Sc6GeSe2S3 in C2/m by PBEsol => electronic DOS in a window of about ±0.4 eV centered on the Fermi energy 0.439 states/eV per atom
AlBN2 in R3m, no. 160, neutral boron-on-aluminum antisite, 52-atom cell, from the pure elements by optPBE-vdW => formation energy E_f 0.25 eV
InPt2Sc3(110) surface in P4/mmm, no. 123, 9.3 Å film by HSE06 => electron work function 3.69 eV
Pt3SSe9Sn2 in P3m1, no. 156, neutral selenium vacancy (site 3 of 9), 45-atom cell by r2SCAN+D3(BJ) => average outward displacement of the defect's nearest neighbors 0.021 Å, largest atomic shift in the host crystal 0.092 Å